First-principles data

We ran r2SCAN+rVV10 on the reaction Hf(NMe2)4 → Hf(NMe2)3* + NMe2* (dissociative adsorption) on bare rutile TiO2(110) (1.15 nm² cell) (remark: not checked against measurements; sensitive to the slab's thickness) and found that its reaction energy (from the separated reactants to the product) is -3.11 eV and its reaction energy (from the separated reactants to the product, at the best site found) is -4.23 eV.
When the gas-phase reaction Zr(tBu)Cl3 → ZrHCl3 + Me2C=CH2 is calculated with PBE0-D3(BJ) (remark: not checked against measurements), the reaction enthalpy at 298 K is 131.8 kJ/mol and the reaction entropy at 298 K and 1 bar is 165 J/(mol K).
We ran r2SCAN-D4//PBE0-D3(BJ) on the gas-phase reaction Zn(iPrCp)2 → Zn(iPrCp) + iPrCp (remark: not checked against measurements) and found that its bond dissociation enthalpy at 298 K is 233.0 kJ/mol.
We ran HSE06 on Ga-substitutional Sn in freestanding ML GaS (remark: such sites, shapes and spins missed their lab check) and found that its net spin moment (charge +1) is 0.0 μB, its distance from the Sn atom to its nearest neighbour, S (charge +1) is 2.45 Å, its Bader charge of the Sn atom (charge +1) is 1.05 e, its net spin moment (charge 0) is 1 μB, its distance from the Sn atom to its nearest neighbour, S (charge 0) is 2.54 Å and its Bader charge of the Sn atom (charge 0) is 0.89 e.
When the breaking in water of the titanium–oxygen bond of Ti(OH)3-OTi(OH)3, a cluster mimicking TiO2, by NH2OH binding through its own oxygen (microsolvated by 3 additional H2O, c(etchant) = 1 mol/L, direct path without an adduct) is calculated with r2SCAN-D4/SMD//B3LYP-D4 (remark: this method missed its lab check; the change with temperature is unreliable; rough, as its top isn't a saddle; a lower path may exist; the metal has fewer neighbors than in many solids, so may react far more easily than its film; the metal may hold too few waters; ωB97M-V's barriers on metals are below measured ones; forms with a further bridge, which can be much lower, were left out), the log10 of the Eyring rate per bond in s⁻¹ (80 °C, 1 mol/L of etchant) is 6.9.
We ran r2SCAN on a Zn atom (neighbours O at 1.92, 1.96, 2.00 and 2.27 Å; nearest metal Zn at 2.83 Å) in amorphous oxide with a metal composition of In:Ga:Zn = 1:3:6 (pristine, quenched model 1) (remark: not checked against measurements; a learned potential made the glass) and found that its initial-state Zn 1s binding-energy shift (relative to its element's mean in the defect-free film) is 0.61 eV.
We ran ωB97M-V/C-PCM//B3LYP-D4 on the aqueous reaction of OH⁻ and N(CH3)4⁺ with Si(NH2)2(OH)-NHSiH3 (a model cluster for Si3N4) that breaks the Si–N bond (explicit solvation by 3 extra waters, 1 molar etchant in preassociated form, associative channel, distinct from the lowest channel identified) (remark: this method missed its lab check; ωB97M-V's Si-N barriers are far below those from measured etch rates) and found that its Gibbs energy barrier at 25 °C (largest rise from the reactants or any minimum reached first) is 56.5 kJ/mol.
When an isolated slab with 12 metal-atom layers built from bulk ferroelectric Pca21 ZrO2 in the (001) orientation (polar axis [001], positive face: F⁻ added, negative face: O → F, 1 each per 27 Å²) is calculated with r2SCAN+rVV10 (remark: not checked against measurements), the mean cation Bader charge in cation layer 1 (counted from the polarization's positive face) is 2.65 e, the mean cation Bader charge in cation layer 2 (counted from the polarization's positive face) is 2.68 e, the mean cation Bader charge in cation layer 3 (counted from the polarization's positive face) is 2.68 e, the mean cation Bader charge in cation layer 4 (counted from the polarization's positive face) is 2.68 e, the mean cation Bader charge in cation layer 5 (counted from the polarization's positive face) is 2.68 e and the mean cation Bader charge in cation layer 6 (counted from the polarization's positive face) is 2.68 e.
We ran LAK on r2SCAN geometries on an O atom (bonded to 3 Ga; 2.78 Å from the defect) at an O vacancy holding one H (charge -1; as H on metal; the missing O was bonded to 3 Ga; nearest metals Ga at 1.5 Å, Ga at 1.7 Å, Ga at 1.9 Å, Ga at 3.3 Å and Ga at 3.5 Å) in amorphous Ga-Zn oxide (Ga:Zn = 5:1) (remark: such values missed their lab check; a learned potential made the glass; metals trap two of the electrons, and in HSE06 such forms are almost never as stable as charge +1) and found that its quadrupole coupling C_Q of ¹⁷O is 4.56 MHz.
When cadmium incorporated on the tantalum sublattice in theta-tantalum nitride is calculated with RPBE (remark: not checked against measurements), the relaxation volume is 4.4 Å³, the slope of the formation energy with tensile biaxial strain in the (001) plane is -203 meV/% and the slope of the formation energy with tensile strain under uniaxial stress along [100] is -72 meV/%.
When Mo(CO)6 adsorbed on a full inhibitor layer of isopropanol (bound by iPrOH + OH* → C3H7O* + H2O; 3.6 per nm²), less one molecule per cell, on amorphous Al2O3 with 7.2 OH per nm² (1.11 nm² cell) is calculated with r2SCAN+rVV10 (remark: one patch of a glass that a learned potential made; the slab has a lower form), the shortest distance from the molecule's O to the surface's H is 2.11 Å, the height of the precursor's Mo above the undisturbed layer's top heavy atom is 0.9 Å and the net Bader charge of the adsorbed molecule is -0.04 e.
When a Si atom (bonded to 3 H and N; Si-N 1.75 Å) of intact adsorbed trisilylamine on O-covered Mo(110) (0.50 ML, threefold sites, 2×1) (coverage 0.89 × 10¹⁴ cm⁻²) is calculated with RPBE ΔSCF on r2SCAN+rVV10 geometries (remark: not checked against measurements; at best metastable, as a reacted form is lower), the core-level Si 2p3/2 binding-energy shift (relative to Si bonded to 3 H and N in gaseous SiH3(NSi2H6), after adding the adsorbate-free surface's work function) is -0.89 eV.
When hafnium incorporated on the carbon sublattice in 4H-silicon carbide (2b site, 4-fold coordinated by Si, average neighbour distance 1.88 Å, at the chemical potentials giving the lowest formation energy, μ_Hf = -1.65 eV and μ_C = -0.52 eV referenced to the elements) is calculated with r2SCAN with HSE06 band edges (remark: not converged with the cell's size; the defect may not keep this charge in a larger cell; an unsure finite-size correction; not checked against measurements), the formation energy with Fermi level at valence band top (charge +4) is 6.42 eV.
We ran ωB97M-V//ωB97X-D3(BJ) on the gas-phase dissociation SnH3(SiMe3)⁻ → SnH3 + SiMe3⁻ (remark: not checked against measurements; the ion is at best metastable) and found that its dissociation energy at 0 K is 1.63 eV.
We ran HSE06 on carbon in an interstitial position in zinc-blende SiGe (space group F-43m, no. 216) (an ordered alloy, charge +1, spin 1/2, about C2v symmetry, nucleus: Si with 4 Ge at 2.38 to 2.40 Å, 6.94 Å from the atom with the most spin, mean of 4 alike) (remark: sensitive to the k-mesh; the isotropic part lacks core polarization) and found that its principal ²⁹Si hyperfine value (smallest in size) is -3.62 MHz, its principal ²⁹Si hyperfine value (middle in size) is -3.77 MHz and its principal ²⁹Si hyperfine value (largest in size) is -4.22 MHz.
We ran r2SCAN+rVV10 on the band of the antisymmetric Si-O stretch of O bonded to two Si (one mode per cell) at the reacting site after the step O-SiHCl2* + H2O → O-SiHCl(OH)* + HCl (earlier: SiHCl3 binds at O-H and loses Cl as HCl) on amorphous SiO2 surface with 4.1 OH groups per nm² (slab model with a cell area of 1.5 nm²) (remark: such values missed their lab check in r2SCAN+rVV10; one small patch, and a learned potential made the glass; the product may have lower forms) and found that its harmonic wavenumber is 1113 cm-1 and its harmonic wavenumber with D in place of H is 1109 cm-1.